[r2SCAN+rVV10] NbS (P3m1), Li substituting for Nb, 1 in 18: electronic density of states near the Fermi level (within about 0.4 eV) = 0.534 states/eV per atom
[HSE06] (10-10)-oriented Sc3PtZn3Si2 surface (P-62m), t_film = 22.5 Å: theoretical band-gap energy = 0.00 eV